{"formula": "cubic BAs (1 1 0)", "sg": "F-43m", "case": "d_slab = 5.1 Å", "xc": "DFT-PBE", "electron work function [eV]": 5.50}
{"formula": "Fe2CoAu", "sg": "Pmmm", "case": "(110) surface, 6.5 Å film", "xc": "DFT (LDA)", "electron work function [eV]": 5.14}
{"formula": "NiAs-type VP (10-10)", "sg": "P6_3/mmc", "case": "d_slab = 10.7 Å", "xc": "DFT-PBEsol", "electron work function [eV]": 4.80}
{"formula": "MnAu4", "sg": "I4/m", "case": "(110) surface, 4.5 Å film", "xc": "DFT-PBEsol", "electron work function [eV]": 5.10}
{"formula": "ε-Ti2N", "sg": "P42/mnm", "case": "(001) surface, 4.6 Å film", "xc": "DFT-PBE", "electron work function [eV]": 3.47}
{"formula": "MgZnO2 (0 1 0)", "sg": "Cmmm", "case": "d_slab = 11.8 Å", "xc": "DFT-PBEsol", "electron work function [eV]": 4.68}
{"formula": "Li2BaGa2", "sg": "I4/mmm", "case": "(100) surface, 4.9 Å film", "xc": "WC", "electron work function [eV]": 1.63}
{"formula": "ZrTi4N5 (1 1 0)", "sg": "I4/mmm", "case": "d_slab = 8.5 Å", "xc": "DFT (LDA)", "electron work function [eV]": 2.88}
{"formula": "Nb2WMo2", "sg": "C2/m", "case": "(110) surface, 8.5 Å film", "xc": "DFT (LDA)", "electron work function [eV]": 4.09}
{"formula": "MoSiC2 (11-20)", "sg": "P3m1", "case": "d_slab = 4.6 Å", "xc": "DFT-PBEsol", "electron work function [eV]": 4.58}
{"formula": "Ta2CS (11-20)", "sg": "R-3m", "case": "d_slab = 11.3 Å", "xc": "DFT-PBEsol", "electron work function [eV]": 4.03}
{"formula": "HfTiSi2", "sg": "P21/m", "case": "(010) surface, 5.5 Å film", "xc": "DFT-PBE", "electron work function [eV]": 3.98}